HSE06 gives FePt2Ni [P4/mmm] (sheared by +2.25% between the [110] and [001] axes) a calculated bandgap of 0.00 eV. LDA gives YAgO3 [R-3c] a calculated bandgap of 0.00 eV. PBEsol predicts that MnPd11 [Immm] ((001) plane strained biaxially by -0.8%) (remark: not the ground state) has a lattice parameter along the a axis of 3.834 angstrom, a lattice constant b of 7.684 angstrom, a unit-cell parameter c of 11.73 angstrom, a calculated density of 11.78 g cm⁻³, a mean NN distance of 2.699 angstrom and a shortest Pd–neighbor distance in the first coordination shell of 2.679 angstrom. HSEsol gives Fe3CoMn2 [C2/m] (+0.8% biaxial strain in the (001) plane) a mean density of states in a window of roughly ±0.2 eV centred on EF of 0.393 states/eV per atom, a DOS spin polarization near EF of -48.06 % and a highest spin magnetic moment among all atomic sites of 3.541 Bohr magnetons. r²SCAN+D3(BJ) gives C12H10Cl2HgN2O4 [P-1] (at a pressure of 2 GPa) a CBM effective mass of 3.30 m_e. PBEsol gives Mg4IrPdIn2 [P-6m2] an elastic modulus C33 of 124.5 GPa, an elastic modulus C44 of 23.31 GPa, a Poisson's ratio from the Hill-averaged bulk and shear moduli of 0.345, a polycrystalline longitudinal sound velocity of 4.277 km/s, a polycrystalline shear wave velocity of 2.080 km/s and a Debye temperature derived from elastic moduli of 259.4 K. PBEsol predicts that triiron nitride [P-6m2] has a bulk modulus K of 245 GPa. In the lab, Fe3N (ε, P6322) shows a bulk modulus of 172 GPa. PBEsol gives InCo5S8 [C2/m] a calculated bandgap of 0.00 eV. r2SCAN gives Sr2YScCu4Zn4 [C2/m] a mean density of states in a window of roughly ±0.4 eV centred on EF of 0.707 states/eV per atom. SevenNet-0 (machine-learned potential) predicts that Mg2CrTaN4 [P2/m] (+1.5% uniaxial strain along [100]) has an atomic volume of 10.5 Å^3/atom. BLYP predicts that LaCrC2 [Amm2] (at 2 GPa) has a magnetic moment per atom of 0.32 Bohr magnetons per atom. PBEsol predicts that TiNb2Ru4Al [R3m] (R3m configuration, 25% heteroatomic pairs) has an atomic volume of 14.6 Å^3/atom.